First-principles data

Compound, System, Method, Remark, Result
phase change Ru3(CO)12 (solid) → Ru3(CO)12 (gas), "molecular crystal, space group P21/c, 4 formula units per primitive cell", r2SCAN+rVV10//rev-vdW-DF2, the same calculation in rev-vdW-DF2 missed its lab check on differences between like compounds, electronic sublimation energy (no vibrational corrections) 133.7 kJ/mol; heat of sublimation at 298 K 127.7 kJ/mol
a shorted capacitor of polar (Pca21) Hf0.5Zr0.5O2 (001) between Ti-ended TiN(111) electrodes, "8 cation planes thick, ordered alloy, rock-salt TiN strained to fit the film, abrupt single-domain model, polarization counted from cubic fluorite, with 1/6 O added for each outermost cation at its top interface, polarized toward the top interface", RPBE on r2SCAN+rVV10 geometries, the same calculation in HSE06 missed its lab check; sensitive to spin, electron Schottky barrier height with polarization pointing away from the interface 0.76 eV; φ_Bn at the interface where P points from the film into the electrode 0.77 eV; hole barrier Φ_h at the interface with negative bound polarization charge 3.38 eV; p-type SBH (polarization into the interface) 3.37 eV
bare molybdenum(110), "reaction MoCl5 → MoCl4* + Cl* at a full inhibitor layer of ethanethiol (bound by EtSH → C2H5S* + ½ H2; 5.9 per nm²), 1.54 nm² cell", r2SCAN+rVV10, "the inhibitors move aside, over an unknown barrier", "Bader atomic charge of the Cl atom taking part in the reaction, at the transition state -0.62 e"
H-decorated asymmetric Σ75 (3 -4 0)/(2 -11 10) GB (52.2°) in fcc Rh, "lowest arrangement found, 3.69 solute atoms per nm²", DFT (PBEsol), not checked against measurements, "segregation energy per solute, mean, from its most favourable site in bulk Rh (negative if bound) -0.34 eV"
aqueous [Al(HO2)2(H2O)4]⁺, "octahedral, singlet, ligand bound by 2 O, protonated at O ×2; ligand, in any protonation state: peroxide", B3LYP-D4/C-PCM with 12 explicit outer waters, -, average Al–O bond distance to the ligand 1.897 Å; Al–water bond distance (avg.) 1.936 Å; number of H-bonds donated by the solute to the outer waters 9; number of H-bonds accepted by the solute from the outer waters 5
surface dissociation step CH3C(CH2)CH3* + * → CH3C(CH)CH3* + H* on Al/Co-terminated CoAl(110), -, RPBE//rev-vdW-DF2, not checked against measurements, "energy change of the surface reaction, each species adsorbed on its own -0.16 eV"
"thermal ALD of TiAl on Al-terminated γ-TiAl(110) from Ti(N(CH3)2)4, then Al(N(CH3)2)3, then H2", "doses: 10 Pa for 2 s then 100 Pa for 10 s then 100 Pa for 10 s, with 5 s purges", a mean-field microkinetic model on optB88-vdW//rev-vdW-DF2 (worse than guessing on published processes), "this model missed its lab check; the model has no sink for the precursor's carbon, so any that stays limits growth; saturation is unsure, as dense layers rebuild the surface; no growth of TiAl, with solid TiC favoured; that may be false, as this functional puts deposition too far uphill", "net GPC (Al, 100 °C) 0.00 atoms/nm²; net GPC (Ti, 100 °C) 0.00 atoms/nm²"
the antiphase boundary on (3 1 0) with displacement vector 1/2[1 -1 1] in CsCl-type NiAl, -, RPBE, not checked against measurements, antiphase domain boundary energy 1.045 J/m^2